Simulation summary

HfZrO₄ (P2₁), Ta_Hf defect, ordered phase of the alloy | r2SCAN with HSE06 band edges (remark: spin-orbit coupling matters here, and is left out; less sure for a partly filled d or f shell; a charge may not be stable; the host's gap may be too narrow; this method missed its lab check) | (0/−) acceptor level above the valence band: 4.91 eV | (0/−) acceptor level below the conduction band: 0.80 eV | (−/2−) double acceptor level above the valence band: 5.00 eV | (−/2−) double acceptor level below the conduction band: 0.71 eV | (2−/3−) triple acceptor level above the valence band: 5.03 eV | (2−/3−) triple acceptor level below the conduction band: 0.68 eV